DFT results

[WC] tetragonal Nb₂CrMn₃ (#123): density of states within about 0.4 eV of the Fermi level = 1.189 states/eV per atom
[HISS] La6BiS12 (R-3) (remark: doubtful): density of states within about 0.4 eV of the Fermi level = 0.103 states/eV per atom
[rev-vdW-DF2] monoclinic Cd₆Se₂Te₃S (#5): density of states within about 0.4 eV of the Fermi level = 0.281 states/eV per atom
[r²SCAN] monoclinic CuAgAl₁₀ (#12): density of states within about 0.4 eV of the Fermi level = 0.364 states/eV per atom, highest zone-centre vibration of the computed cell = 339.1 cm⁻¹, energy of mixing from AgAl5 and CuAl5 in the P-3m1 structure = 7.533 meV/atom
[PBEsol] orthorhombic CaYRh₂ (#65): density of states within about 0.4 eV of the Fermi level = 0.408 states/eV per atom
[r2SCAN+SOC] orthorhombic Sc₄Bi₃Te (#65): density of states within about 0.4 eV of the Fermi level = 0.414 states/eV per atom
[r2SCAN+SOC] NbMoW10 (P-1): density of states within about 0.4 eV of the Fermi level = 0.390 states/eV per atom
[r2SCAN+SOC] tetragonal PdPt₃Ag₂Ga₂ (#107): density of states within about 0.4 eV of the Fermi level = 0.252 states/eV per atom, energy of mixing from Pt2AgGa and Pd2AgGa in the P4/mmm structure = -4.734 meV/atom
[rev-vdW-DF2] L12 Cu₃Pt: density of states within about 0.4 eV of the Fermi level = 0.464 states/eV per atom
[LDA] CoTe (P63/mmc): density of states within about 0.4 eV of the Fermi level = 0.891 states/eV per atom
[HSE06] orthorhombic CoGe₂ (#64), -0.75% isotropic strain within the (001) plane: density of states within about 0.4 eV of the Fermi level = 0.257 states/eV per atom, energy relative to the unstrained cell = 1.481 meV/atom, mean in-plane stress, positive in tension = -2.317 GPa
[WC] orthorhombic HfGe (#62): density of states within about 0.4 eV of the Fermi level = 0.274 states/eV per atom